DFT results

compound	symmetry	functional	result
Cs2TlVI6	C2/m, No. 12	r2SCAN+U+rVV10 shifted to the HSE06 gap	long-wavelength refractive index 2.15; high-frequency relative permittivity 4.63; optical constant n at 589 nm 2.31; long-wavelength refractive-index anisotropy 0.038; optical anisotropy Δn (589 nm) 0.154; lowest photon energy with direct absorption coefficient α_dir ≥ 1 μm⁻¹ 1.86 eV
K2Ce2NpS6	C2/m, No. 12	r2SCAN+rVV10 shifted to the HSE06 gap	long-wavelength refractive index 2.11; high-frequency relative permittivity 4.47; optical constant n at 589 nm 2.39; long-wavelength refractive-index anisotropy 0.283; optical anisotropy Δn (589 nm) 0.605; lowest photon energy with direct absorption coefficient α_dir ≥ 1 μm⁻¹ 2.36 eV
NaCuZrSe2S	C2/m	r2SCAN shifted to the HSE06 gap	long-wavelength refractive index 2.98; high-frequency relative permittivity 8.87; optical constant n at 589 nm 3.47; long-wavelength refractive-index anisotropy 0.549; optical anisotropy Δn (589 nm) 1.099; lowest photon energy with direct absorption coefficient α_dir ≥ 1 μm⁻¹ 0.98 eV
TaH6C2O2Br3	P-1, No. 2	r2SCAN+rVV10 shifted to the HSE06 gap	long-wavelength refractive index 1.93; high-frequency relative permittivity 3.71; optical constant n at 589 nm 2.00; long-wavelength refractive-index anisotropy 0.215; optical anisotropy Δn (589 nm) 0.280; V-number 14